formula  space group  method  result
Na$_2$CdSnCl$_6$  R3  r2SCAN+rVV10  energy above hull (E$_{hull}$) 38 meV/atom; atomisation energy per atom 3.11 eV/atom; mass density 3.17 g/cc; energy of formation including the spin-orbit interaction -1.615 eV/atom
C$_{19}$H$_{14}$F$_3$OP  P-1  r2SCAN+rVV10  energy above hull (E$_{hull}$) 221 meV/atom; atomisation energy per atom 5.20 eV/atom; mass density 1.53 g/cc